formula, space group, theory, formation energy [eV per atom]
ScAsS2, P1, DFT-HSE06, -1.33